Relaxed structures from a DFT study of the etch step (*Ge)Ge(OH)3 + H2O(g) → *GeH + Ge(OH)4(g) (H2O breaking the last Ge-Ge back bond; once the site has reacted with 2 H2O) on Ge(111), with one H on each top Ge atom

They can include metastable forms, forms that only their symmetry keeps from distorting, and reference structures, such as a clean host or a free molecule. Many lattices were held, and may come from another functional. Learned potentials proposed many of the starting structures, and made any amorphous part.

A slab (54 Ge, 22 H and 3 O atoms), relaxed in r2SCAN+rVV10 with the first 27 atoms held:
79
Lattice="11.9997 0 0 -5.9999 10.3921 0 0 0 25" pbc="T T F"
H 0 0 6
H 4 0 6
H 8 0 6
H -2 3.464 6
H 2 3.464 6
H 6 3.464 6
H -4 6.928 6
H 0 6.928 6
H 4 6.928 6
Ge 0 0 7.541
Ge 4 0 7.541
Ge 8 0 7.541
Ge -2 3.464 7.541
Ge 2 3.464 7.541
Ge 6 3.464 7.541
Ge -4 6.928 7.541
Ge 0 6.928 7.541
Ge 4 6.928 7.541
Ge 0 2.309 8.358
Ge 4 2.309 8.358
Ge 8 2.309 8.358
Ge -2 5.773 8.358
Ge 2 5.773 8.358
Ge 6 5.773 8.358
Ge -4 9.237 8.358
Ge 0 9.237 8.358
Ge 4 9.237 8.358
Ge -0.013 2.319 10.797
Ge 3.991 2.292 10.774
Ge 7.991 2.313 10.794
Ge -2.001 5.773 10.799
Ge 1.999 5.761 10.82
Ge 5.997 5.776 10.793
Ge 0.056 9.207 10.838
Ge 4.015 9.237 10.81
Ge -3.958 9.258 10.758
Ge 6.059 8.111 11.532
Ge 5.989 1.148 11.591
Ge 1.984 1.157 11.597
Ge 9.989 1.159 11.616
Ge 3.999 4.585 11.591
Ge 7.992 4.622 11.616
Ge -1.987 8.086 11.598
Ge -0.008 4.622 11.65
Ge 2.077 8.039 11.758
Ge 6.035 8.156 13.934
Ge 1.928 1.146 14.031
Ge 5.903 1.21 14.018
Ge 3.916 4.489 14.016
Ge -2.079 8.093 14.026
Ge 9.948 1.186 14.06
Ge -0.037 4.645 14.104
Ge 7.95 4.635 14.061
H 4.699 7.465 14.173
Ge 1.917 8.137 14.294
H 3.809 5.969 14.416
Ge 3.934 0.006 14.817
Ge 11.939 0.005 14.826
Ge 7.893 0.121 14.839
Ge 7.927 6.946 14.825
Ge 1.925 3.415 14.865
Ge 5.948 3.492 14.856
Ge 9.952 3.491 14.859
Ge -0.134 6.953 14.906
Ge 3.207 7.33 16.278
H 3.958 0.007 16.368
H 7.843 0.297 16.386
H 1.971 3.295 16.403
H 5.949 3.444 16.401
H 9.944 3.467 16.409
H -0.28 6.956 16.443
H 7.939 6.994 16.372
H 5.979 10.347 16.373
O 4.866 6.722 16.583
O 2.207 5.958 16.841
H 5.302 7.369 17.153
H 2.591 9.316 17.371
H 2.686 5.475 17.524
O 3.237 8.615 17.523

A slab (54 Ge, 24 H and 4 O atoms), relaxed in r2SCAN+rVV10 with the first 27 atoms held:
82
Lattice="11.9997 0 0 -5.9999 10.3921 0 0 0 27.5" pbc="T T F"
H 0 0 6
H 4 0 6
H 8 0 6
H -2 3.464 6
H 2 3.464 6
H 6 3.464 6
H -4 6.928 6
H 0 6.928 6
H 4 6.928 6
Ge 0 0 7.541
Ge 4 0 7.541
Ge 8 0 7.541
Ge -2 3.464 7.541
Ge 2 3.464 7.541
Ge 6 3.464 7.541
Ge -4 6.928 7.541
Ge 0 6.928 7.541
Ge 4 6.928 7.541
Ge 0 2.309 8.358
Ge 4 2.309 8.358
Ge 8 2.309 8.358
Ge -2 5.773 8.358
Ge 2 5.773 8.358
Ge 6 5.773 8.358
Ge -4 9.237 8.358
Ge 0 9.237 8.358
Ge 4 9.237 8.358
Ge -0.008 2.317 10.79
Ge 3.999 2.303 10.774
Ge 7.991 2.314 10.79
Ge -2.005 5.773 10.797
Ge 2.001 5.762 10.819
Ge 5.993 5.781 10.794
Ge 0.052 9.207 10.84
Ge 4.017 9.236 10.808
Ge -3.963 9.253 10.76
Ge 5.993 1.15 11.593
Ge 1.995 1.158 11.579
Ge 9.992 1.159 11.601
Ge -0.01 4.619 11.636
Ge 4 4.594 11.609
Ge 7.989 4.622 11.609
Ge -1.992 8.084 11.605
Ge 6.055 8.11 11.552
Ge 2.076 8.041 11.75
Ge 1.94 1.165 14.003
Ge 5.916 1.201 14.022
Ge 9.945 1.181 14.037
Ge 3.918 4.509 14.042
Ge -2.103 8.101 14.04
Ge 6.012 8.164 13.963
Ge -0.045 4.642 14.083
Ge 7.943 4.629 14.052
H 4.667 7.482 14.228
Ge 1.882 8.156 14.277
H 3.871 5.983 14.477
Ge 3.931 0.02 14.819
Ge 11.956 0.032 14.801
Ge 5.948 3.479 14.849
Ge 9.947 3.483 14.839
Ge 7.91 6.938 14.83
Ge 7.904 0.126 14.86
Ge 1.921 3.423 14.862
Ge -0.153 6.948 14.884
H 0.023 0.042 16.349
H 3.94 0.026 16.369
H 7.918 0.274 16.397
H 1.924 3.266 16.395
H 5.966 3.443 16.397
H 9.935 3.447 16.392
H -0.229 6.898 16.428
H 7.918 6.962 16.38
Ge 2.961 7.416 16.381
O 2.78 5.693 16.821
O 4.683 7.807 16.794
H 5.104 7.011 17.143
O 1.99 8.215 17.632
H 2.299 5.657 17.658
H 4.549 9.394 17.881
H 10.204 0.499 18.033
H 2.481 8.981 17.992
O 3.989 10.018 18.377

A slab (54 Ge, 24 H and 4 O atoms), relaxed in r2SCAN+rVV10 with the first 27 atoms held:
82
Lattice="11.9997 0 0 -5.9999 10.3921 0 0 0 27.5" pbc="T T F"
H 0 0 6
H 4 0 6
H 8 0 6
H -2 3.464 6
H 2 3.464 6
H 6 3.464 6
H -4 6.928 6
H 0 6.928 6
H 4 6.928 6
Ge 0 0 7.541
Ge 4 0 7.541
Ge 8 0 7.541
Ge -2 3.464 7.541
Ge 2 3.464 7.541
Ge 6 3.464 7.541
Ge -4 6.928 7.541
Ge 0 6.928 7.541
Ge 4 6.928 7.541
Ge 0 2.309 8.358
Ge 4 2.309 8.358
Ge 8 2.309 8.358
Ge -2 5.773 8.358
Ge 2 5.773 8.358
Ge 6 5.773 8.358
Ge -4 9.237 8.358
Ge 0 9.237 8.358
Ge 4 9.237 8.358
Ge 0.004 2.305 10.791
Ge 4.007 2.318 10.788
Ge 8.005 2.308 10.795
Ge -1.997 5.77 10.794
Ge 2.006 5.774 10.806
Ge 6.002 5.774 10.802
Ge -3.997 9.235 10.783
Ge 0.008 9.234 10.793
Ge 4.003 9.235 10.802
Ge 2.01 1.151 11.591
Ge 6.003 1.154 11.601
Ge 10.006 1.152 11.617
Ge 0.006 4.613 11.609
Ge 4.005 4.618 11.635
Ge 8.004 4.617 11.615
Ge -1.996 8.081 11.602
Ge 2.004 8.083 11.635
Ge 6.012 8.085 11.613
Ge 1.997 1.134 14.023
Ge 6 1.159 14.041
Ge -2.004 8.08 14.042
Ge 6.096 8.128 14.046
Ge 10.009 1.15 14.061
Ge 3.995 4.493 14.074
Ge 0.011 4.6 14.051
Ge 8.006 4.613 14.058
Ge 1.904 8.14 14.076
H 4.869 7.396 14.59
H 3.971 5.905 14.664
H 3.124 7.437 14.665
Ge 0.02 0.012 14.846
Ge 7.986 0.035 14.841
Ge 1.986 3.403 14.849
Ge -1.993 3.459 14.843
Ge -3.969 6.921 14.842
Ge -0.035 6.913 14.827
Ge -1.996 10.389 14.825
Ge 6.023 3.438 14.852
H 0.081 0.052 16.393
H 7.973 0.099 16.392
H 1.965 3.353 16.394
H 6.034 3.427 16.401
H -1.985 3.457 16.394
H -3.953 6.93 16.393
H -0.061 6.901 16.382
H -1.999 10.39 16.375
H 1.708 5.988 17.001
O 4.224 8.384 17.103
O 2.609 5.908 17.343
H 5.102 8.385 17.503
Ge 3.102 7.432 18.069
H 1.772 9.293 18.054
O 1.628 8.365 18.28
O 3.987 7.057 19.539
H 3.658 6.253 19.956

A slab (54 Ge, 24 H and 4 O atoms), relaxed in r2SCAN+rVV10 with the first 27 atoms held:
82
Lattice="11.9997 0 0 -5.9999 10.3921 0 0 0 27.5" pbc="T T F"
H 0 0 6
H 4 0 6
H 8 0 6
H -2 3.464 6
H 2 3.464 6
H 6 3.464 6
H -4 6.928 6
H 0 6.928 6
H 4 6.928 6
Ge 0 0 7.541
Ge 4 0 7.541
Ge 8 0 7.541
Ge -2 3.464 7.541
Ge 2 3.464 7.541
Ge 6 3.464 7.541
Ge -4 6.928 7.541
Ge 0 6.928 7.541
Ge 4 6.928 7.541
Ge 0 2.309 8.358
Ge 4 2.309 8.358
Ge 8 2.309 8.358
Ge -2 5.773 8.358
Ge 2 5.773 8.358
Ge 6 5.773 8.358
Ge -4 9.237 8.358
Ge 0 9.237 8.358
Ge 4 9.237 8.358
Ge -0.009 2.316 10.79
Ge 3.998 2.281 10.764
Ge 7.994 2.316 10.793
Ge -2.007 5.775 10.794
Ge 2.007 5.756 10.813
Ge 5.989 5.778 10.794
Ge -3.979 9.248 10.768
Ge 0.053 9.21 10.838
Ge 4.024 9.237 10.813
Ge 1.992 1.156 11.584
Ge 5.995 1.151 11.594
Ge 9.993 1.161 11.61
Ge -0.01 4.623 11.623
Ge 4.003 4.567 11.576
Ge 7.988 4.625 11.612
Ge -1.993 8.089 11.598
Ge 6.046 8.1 11.593
Ge 2.079 8.04 11.737
Ge 1.935 1.181 14.008
Ge 5.909 1.24 14.021
Ge 3.913 4.54 13.996
Ge -2.091 8.121 14.031
Ge 6.04 8.178 14.019
Ge 9.955 1.185 14.051
Ge -0.046 4.639 14.068
Ge 7.951 4.653 14.057
H 3.829 6.041 14.294
Ge 1.89 8.167 14.259
H 4.735 7.447 14.353
Ge 3.936 0.042 14.813
Ge 7.892 0.145 14.841
Ge 11.965 0.052 14.844
Ge 1.935 3.449 14.846
Ge 5.937 3.528 14.843
Ge 9.946 3.492 14.842
Ge -0.141 6.954 14.849
Ge 7.946 6.955 14.857
Ge 3.076 7.533 16.333
H 3.95 0.037 16.364
H 0.053 0.116 16.383
H 7.892 0.27 16.385
H 1.946 3.346 16.384
H 5.94 3.482 16.391
H 9.957 3.475 16.394
H -0.233 6.898 16.404
H -4.018 6.965 16.403
O 3.13 5.782 16.688
O 4.634 8.211 16.815
H 4.49 8.954 17.446
H 1.102 7.967 17.544
H 3.293 5.663 17.633
O 2.027 8.219 17.647
H 9.622 0.635 18.163
H 2.908 9.688 18.427
O 3.754 10.157 18.554

A slab (54 Ge, 24 H and 4 O atoms), relaxed in r2SCAN+rVV10 with the first 27 atoms held:
82
Lattice="11.9997 0 0 -5.9999 10.3921 0 0 0 27.5" pbc="T T F"
H 0 0 6
H 4 0 6
H 8 0 6
H -2 3.464 6
H 2 3.464 6
H 6 3.464 6
H -4 6.928 6
H 0 6.928 6
H 4 6.928 6
Ge 0 0 7.541
Ge 4 0 7.541
Ge 8 0 7.541
Ge -2 3.464 7.541
Ge 2 3.464 7.541
Ge 6 3.464 7.541
Ge -4 6.928 7.541
Ge 0 6.928 7.541
Ge 4 6.928 7.541
Ge 0 2.309 8.358
Ge 4 2.309 8.358
Ge 8 2.309 8.358
Ge -2 5.773 8.358
Ge 2 5.773 8.358
Ge 6 5.773 8.358
Ge -4 9.237 8.358
Ge 0 9.237 8.358
Ge 4 9.237 8.358
Ge -0.007 2.317 10.789
Ge 4 2.303 10.773
Ge 7.993 2.314 10.791
Ge -2.005 5.773 10.796
Ge 2.003 5.763 10.817
Ge 5.993 5.781 10.793
Ge 0.054 9.208 10.84
Ge 4.021 9.236 10.808
Ge -3.959 9.255 10.76
Ge 5.993 1.15 11.592
Ge 1.996 1.159 11.579
Ge 9.994 1.16 11.603
Ge -0.008 4.621 11.627
Ge 4.001 4.594 11.607
Ge 7.988 4.622 11.609
Ge -1.989 8.083 11.607
Ge 6.059 8.11 11.553
Ge 2.079 8.042 11.749
Ge 1.94 1.162 14.001
Ge 5.914 1.202 14.021
Ge 9.945 1.179 14.041
Ge 3.918 4.51 14.041
Ge -2.102 8.101 14.041
Ge 6.014 8.165 13.965
Ge -0.044 4.642 14.07
Ge 7.944 4.629 14.054
H 4.673 7.479 14.238
Ge 1.881 8.156 14.275
H 3.872 5.985 14.471
Ge 3.932 0.021 14.821
Ge 11.958 0.032 14.805
Ge 5.948 3.48 14.85
Ge 9.952 3.484 14.836
Ge 7.911 6.938 14.83
Ge 7.901 0.127 14.86
Ge 1.918 3.422 14.855
Ge -0.153 6.944 14.88
H 0.033 0.042 16.352
H 3.939 0.03 16.37
H 7.911 0.276 16.398
H 1.91 3.274 16.389
H 5.967 3.446 16.398
H 9.954 3.46 16.389
H -0.228 6.886 16.424
H 7.915 6.957 16.381
Ge 2.962 7.429 16.38
O 2.819 5.702 16.819
O 4.673 7.857 16.802
H 5.117 7.065 17.133
O 1.972 8.214 17.624
H 2.33 5.659 17.652
H 4.512 9.409 17.907
H 10.12 0.503 18.026
H 2.46 8.974 18.001
O 3.948 10.028 18.405

A slab (54 Ge, 24 H and 4 O atoms), relaxed in r2SCAN+rVV10 with the first 27 atoms held:
82
Lattice="11.9997 0 0 -5.9999 10.3921 0 0 0 27.5" pbc="T T F"
H 0 0 6
H 4 0 6
H 8 0 6
H -2 3.464 6
H 2 3.464 6
H 6 3.464 6
H -4 6.928 6
H 0 6.928 6
H 4 6.928 6
Ge 0 0 7.541
Ge 4 0 7.541
Ge 8 0 7.541
Ge -2 3.464 7.541
Ge 2 3.464 7.541
Ge 6 3.464 7.541
Ge -4 6.928 7.541
Ge 0 6.928 7.541
Ge 4 6.928 7.541
Ge 0 2.309 8.358
Ge 4 2.309 8.358
Ge 8 2.309 8.358
Ge -2 5.773 8.358
Ge 2 5.773 8.358
Ge 6 5.773 8.358
Ge -4 9.237 8.358
Ge 0 9.237 8.358
Ge 4 9.237 8.358
Ge -0.009 2.31 10.788
Ge 4.002 2.288 10.767
Ge 7.995 2.313 10.794
Ge -2.01 5.776 10.792
Ge 2.006 5.765 10.811
Ge 5.999 5.786 10.793
Ge -3.975 9.248 10.77
Ge 0.054 9.205 10.842
Ge 4.02 9.233 10.815
Ge 5.996 1.147 11.594
Ge 1.997 1.159 11.583
Ge 9.994 1.156 11.613
Ge -0.011 4.619 11.6
Ge 4.007 4.584 11.565
Ge 7.99 4.622 11.616
Ge -1.992 8.086 11.605
Ge 6.046 8.105 11.598
Ge 2.078 8.039 11.759
Ge 1.944 1.154 14.01
Ge 5.919 1.22 14.024
Ge 3.933 4.533 13.981
Ge -0.063 4.641 14.035
Ge -2.1 8.109 14.039
Ge 6.031 8.179 14.026
Ge 9.952 1.174 14.053
Ge 7.946 4.646 14.061
Ge 1.882 8.141 14.291
H 3.839 6.014 14.371
H 4.715 7.464 14.352
Ge 3.946 0.029 14.825
Ge 1.926 3.444 14.781
Ge 5.942 3.504 14.848
Ge 9.945 3.482 14.836
Ge 7.9 0.122 14.855
Ge 11.963 0.051 14.854
Ge -0.155 6.937 14.862
Ge 7.932 6.948 14.863
H 1.949 3.426 16.339
H 3.95 0.032 16.374
H 0.077 0.139 16.389
H 7.909 0.268 16.396
H 5.929 3.476 16.393
H 9.974 3.478 16.388
H -0.241 6.837 16.407
H 7.967 6.958 16.408
Ge 3.064 7.555 16.397
H 2.675 5.255 16.654
O 4.594 8.357 16.748
O 3.293 5.902 17.018
H 4.454 9.027 17.457
O 1.914 8.288 17.604
H 1.596 7.586 18.184
H 9.531 0.641 18.372
H 2.854 9.649 18.457
O 3.684 10.126 18.653

A slab (54 Ge, 24 H and 4 O atoms), relaxed in r2SCAN+rVV10 with the first 27 atoms held:
82
Lattice="11.9997 0 0 -5.9999 10.3921 0 0 0 27.5" pbc="T T F"
H 0 0 6
H 4 0 6
H 8 0 6
H -2 3.464 6
H 2 3.464 6
H 6 3.464 6
H -4 6.928 6
H 0 6.928 6
H 4 6.928 6
Ge 0 0 7.541
Ge 4 0 7.541
Ge 8 0 7.541
Ge -2 3.464 7.541
Ge 2 3.464 7.541
Ge 6 3.464 7.541
Ge -4 6.928 7.541
Ge 0 6.928 7.541
Ge 4 6.928 7.541
Ge 0 2.309 8.358
Ge 4 2.309 8.358
Ge 8 2.309 8.358
Ge -2 5.773 8.358
Ge 2 5.773 8.358
Ge 6 5.773 8.358
Ge -4 9.237 8.358
Ge 0 9.237 8.358
Ge 4 9.237 8.358
Ge -0.008 2.315 10.788
Ge 4 2.303 10.774
Ge 7.992 2.312 10.79
Ge -2.007 5.771 10.795
Ge 2.002 5.762 10.817
Ge 5.992 5.779 10.794
Ge 0.05 9.205 10.838
Ge 4.017 9.235 10.807
Ge -3.963 9.254 10.76
Ge 5.993 1.147 11.589
Ge 1.996 1.159 11.577
Ge 9.993 1.158 11.603
Ge -0.01 4.618 11.626
Ge 3.999 4.593 11.611
Ge 7.987 4.62 11.61
Ge -1.993 8.082 11.603
Ge 6.054 8.108 11.551
Ge 2.076 8.041 11.747
Ge 1.939 1.164 13.999
Ge 5.916 1.198 14.017
Ge 9.946 1.18 14.04
Ge 3.921 4.51 14.045
Ge -2.102 8.099 14.038
Ge 6.015 8.168 13.962
Ge -0.042 4.642 14.07
Ge 7.947 4.628 14.053
H 4.671 7.486 14.23
Ge 1.884 8.158 14.271
H 3.881 5.983 14.483
Ge 3.931 0.019 14.815
Ge 11.959 0.033 14.805
Ge 5.951 3.475 14.846
Ge 9.955 3.483 14.837
Ge 7.911 6.937 14.829
Ge 7.903 0.128 14.86
Ge 1.92 3.422 14.856
Ge -0.15 6.947 14.877
H 0.041 0.038 16.35
H 3.94 0.027 16.365
H 7.908 0.277 16.398
H 1.911 3.267 16.39
H 5.969 3.438 16.395
H 9.955 3.459 16.389
H -0.226 6.89 16.422
H 7.917 6.955 16.38
Ge 2.966 7.424 16.371
O 2.786 5.703 16.818
O 4.69 7.809 16.787
H 5.116 7.007 17.116
O 1.997 8.232 17.618
H 2.305 5.676 17.656
H 4.556 9.333 17.902
H 10.212 0.439 17.968
H 2.505 8.984 17.987
O 4.022 9.987 18.388

A free molecule (1 Ge, 4 H and 4 O atoms), relaxed in r2SCAN+rVV10:
9
pbc="F F F"
Ge 0.001 0.002 0
O 0.411 1.624 -0.535
H 0.836 1.608 -1.399
O -1.539 -0.642 -0.547
H -2.254 -0.386 0.045
O -0.097 0.078 1.752
H 0.507 0.738 2.109
O 1.23 -1.059 -0.673
H 0.904 -1.962 -0.751
